gas-phase reaction RuHI2 → RuI + HI / PBE0-D3(BJ) (remark: not checked against measurements; spin-orbit coupling is treated only roughly) / reaction enthalpy change, ΔH_rxn (298 K) 215.3 kJ mol⁻¹ / reaction entropy ΔSr (298 K, 1 bar) 123 J/(mol K)
gas-phase reaction CoCp(CO)2 → CoCp(CO) + CO / optB88-vdW//PBE0-D3(BJ) (remark: the same calculation in ωB97M-V missed its lab check) / molar enthalpy of reaction at 298 K 215.3 kJ mol⁻¹
gas-phase reaction Zr(CH3)2Cp2 → Zr(CH2)Cp2 + CH4 / RPBE//PBE0-D3(BJ) (remark: not checked against measurements) / molar enthalpy of reaction at 298 K 100.0 kJ mol⁻¹
gas-phase reaction YCp3 + HF → YCp2F + CpH / ωB97M-V//PBE0-D3(BJ) (remark: not checked against measurements) / reaction enthalpy change, ΔH_rxn (298 K) -37.4 kJ mol⁻¹ / Gibbs free energy of reaction at 298 K and 1 bar -59 kJ mol⁻¹ / Gibbs free energy of reaction at 500 K and 1 bar -74 kJ mol⁻¹ / Gibbs free energy of reaction at 700 K and 1 bar -87 kJ mol⁻¹